DFT-PBEsol predicts that B3 In1 P2 Sb2 [P-4m2] has a lowest optical phonon at the zone centre (negative if imaginary) of 68.16 cm⁻¹.
DFT-HSE06 gives Al3 As1 P1 Sb1 [P3m1] (remark: doubtful: it includes the strain energy of another functional's geometry) a formation energy of -0.49 eV/atom.
DFT (LDA) predicts that ordered Ca$_{2}$NBr$_{0.5}$I$_{0.5}$ [R-3m] has a volume of 20.4 Å³/atom.
DFT-HSE06 predicts that Al3 Sn1 Sr2 [R-3m] has a density of states within about 0.2 eV of the Fermi level of 0.357 states/eV per atom.
DFT-PBEsol gives Ca1 La1 Y1 Zn1 [I4/mmm] a density of states within about 0.2 eV of the Fermi level of 1.224 states/eV per atom, a shear modulus (Hill average) of 20.37 GPa, a Young's modulus (Hill average) of 50.64 GPa, an elastic constant C11 of 65.53 GPa, an elastic constant C12 of 21.94 GPa and an elastic constant C13 of 21.87 GPa.
AM05 predicts that AuMg4 [I4/mmm] has a density of states within about 0.2 eV of the Fermi level of 0.333 states/eV per atom.
HSE03 gives MgTaIr2 [P4/mmm] a density of states within about 0.2 eV of the Fermi level of 0.451 states/eV per atom and a mean Fermi velocity of 6.753 10⁵ m/s.
DFT-r2SCAN gives Hf3VN [Pm-3m] a computed band gap of 0.00 eV.